r2SCAN+U gives Sr(VO)2(PO4)2 (space group Fdd2) a bulk modulus K of 117 GPa.

r2SCAN+rVV10 gives BaAuS6 (space group P-1) a bulk modulus K of 28 GPa.

r²SCAN predicts that Zr4AuGe (space group P4/mcc, #124) has a bulk modulus K of 123 GPa.

r²SCAN gives CoPt6Zn (space group P4/mmm) a bulk modulus K of 241 GPa.

r²SCAN gives WMo (space group Imma) a bulk modulus K of 297 GPa.

r2SCAN+U gives CoInF6 (space group P-1, #2) a bulk modulus K of 29 GPa.

r²SCAN predicts that Zr4CoPdP2 (space group Pm, #6) has a bulk modulus K of 152 GPa.

r2SCAN+U gives Ti2O2F3 (space group Cc, #9) a bulk modulus K of 107 GPa.

r²SCAN predicts that Gd3AlO6 (space group Cmc21, #36) has a bulk modulus K of 147 GPa.

r2SCAN+rVV10 predicts that TlCdClF2 (space group P4mm, #99) has a bulk modulus K of 50 GPa.

r²SCAN predicts that Sc4ZnIn3 (space group P4/mmm, #123) has a bulk modulus K of 74 GPa.

r²SCAN predicts that CsCl-type NdCd has a bulk modulus K of 52 GPa.

r²SCAN predicts that Ag2TiSnS4 (space group Pmn21, #31) has a bulk modulus K of 40 GPa.

r²SCAN gives V2Pd13 (space group P-1, #2) a bulk modulus K of 182 GPa.

r²SCAN gives tetragonal barium dioxide a bulk modulus K of 77 GPa. In experiments on it, the bulk modulus is 105 GPa.

r2SCAN+rVV10 gives LaSbS (space group P4/nmm, #129) a bulk modulus K of 74 GPa.

r2SCAN+rVV10 predicts that artroeite (PbAl(OH)2F3) has a bulk modulus K of 60 GPa.

r²SCAN predicts that Sr3MoN4 (space group Pbca, #61) has a bulk modulus K of 68 GPa.

r²SCAN gives Li2ZnGe (space group P63/mmc, #194) a bulk modulus K of 47 GPa.

r²SCAN gives CaCo4Sn6 (space group I-42m, #121) a bulk modulus K of 107 GPa.

r²SCAN predicts that Ga2AlN3 (space group Imm2) has a bulk modulus K of 201 GPa.

r²SCAN gives NbW5Mo2 (space group I4/mmm, #139) a bulk modulus K of 290 GPa.

r²SCAN gives Nb2PdPt3 (space group Pmm2) a bulk modulus K of 250 GPa.

r²SCAN predicts that TiTa3Nb4 (space group P4/mmm, #123) has a bulk modulus K of 169 GPa.

r²SCAN gives BiRuS (space group P21/c, #14) a bulk modulus K of 126 GPa.

r2SCAN+rVV10 predicts that C8H20N2O4 (space group P-1, #2) has a bulk modulus K of 14 GPa.

r²SCAN predicts that Mg6SiO8 (space group Fm-3m, #225) has a bulk modulus K of 159 GPa.

r²SCAN predicts that Hf4AlC3 (space group P63/mmc, #194) has a bulk modulus K of 178 GPa.

r²SCAN predicts that BaNbO(IO3)5 (space group Cc, #9) has a bulk modulus K of 32 GPa.

r²SCAN gives Ir3ZnB2 (space group Pmma, #51) a bulk modulus K of 247 GPa.

r²SCAN predicts that La2AgAl2 (space group C2/m, #12) has a bulk modulus K of 49 GPa.

r²SCAN predicts that Sc5Se4 (space group I4/m, #87) has a bulk modulus K of 63 GPa.